First-principles data

compound	space group	functional	remark	energy of mixing from ScInN2 and ScAlN2 in the Pmmn structure [meV/atom]
ordered Sc0.5Al0.25In0.25N	Pmm2	DFT-LDA	doubtful: the cell and its end members may not have kept one structure	64.88